Calculated properties

YZnGa in Imm2 was studied in DFT-r2SCAN, where its number of 4p electrons per gallium atom in filled states equals 2.9 and its occupied Ga 4p band center relative to the Fermi level equals -2.32 eV.
La<sub>2</sub>OS<sub>2</sub> in Cmc2<sub>1</sub> was studied in r2SCAN shifted to the HSE06 gap, where its energy at which direct absorption first reaches 1 per micrometre equals 3.33 eV, its computed excess of the optical onset over the energy gap equals 0.25 eV, its energy at which direct absorption first reaches 10 per micrometre equals 3.83 eV, its α<sub>dir</sub>(589 nm) equals 0.00 per μm and its photovoltaic efficiency limit of a 0.5 μm film from direct optical transitions equals 2.2 %.
NiRhZn2 in Fm-3m was studied in DFT-r2SCAN, where its computed bandgap equals 0.00 eV.
Within DFT-r2SCAN, CaCu<sub>4</sub>Ga in Cmmm is found to have a L* of 86, a colour parameter a* of 2, a yellowness (b*) of 14 and a C* (CIELAB color) of 14.
Nd2MgGe2 in P4/mbm was studied in DFT-r2SCAN, where its density of states at the Fermi level equals 0.33 per eV per atom.
FrGaP in Immm was studied in r2SCAN+rVV10, where its mean atoms-in-molecules (AIM) charge on Fr equals 0.74 e, its mean atoms-in-molecules (AIM) charge on Ga equals 0.39 e and its mean atoms-in-molecules (AIM) charge on P equals -1.13 e.
Rb<sub>2</sub>Hg<sub>2</sub>CdSe<sub>4</sub> in C2/m was studied in r2SCAN+rVV10, where its EFG tensor eigenvalue V<sub>zz</sub> for Rb equals 1.69 ×10²¹ V/m², its (V<sub>xx</sub> − V<sub>yy</sub>)/V<sub>zz</sub> at the Rb site equals 0.50, its absolute value of the nuclear quadrupole coupling constant of rubidium equals 5.46 MHz, its highest zero-field quadrupole resonance frequency of the Rb nuclei equals 2.84 MHz, its EFG tensor eigenvalue V<sub>zz</sub> for Cd equals 19.5 ×10²¹ V/m² and its (V<sub>xx</sub> − V<sub>yy</sub>)/V<sub>zz</sub> at the Cd site equals 0.12.
Within DFT-r2SCAN, TiCoPtGa in F-43m is found to have an unscreened free-carrier plasma energy ħω_p of 1.76 eV, a position of the lowest plasmon resonance of 15.06 eV, an interband transition threshold of 0.84 eV, a solar absorptance α<sub>s</sub> (opaque) of 50 %, a VLT (10 nm film) of 16 % and an interband ε<sub>2</sub> averaged over 800–2500 nm of 12.